Simulation summary

* fluorinated monoclinic HfO2(-111), with 18.3 F per nm², surface Hf atom (bonded to 4 O and 4 F; 2.4 Å below the adsorbate-free surface's top heavy atom; one of 3 alike) beside intact adsorbed Sn(NMe2)4, coverage 0.76 per nm²: r2SCAN on r2SCAN+rVV10 geometries (remark: the surface is metastable, as it has a lower form; a bond of the surface opens) Bader charge on Hf in the ground state 2.72 e, Bader charge of Hf with the core hole (hole charge included) 2.89 e, range of initial-state Hf 4f7/2 core-level shifts among like atoms (max − min) 0.19 eV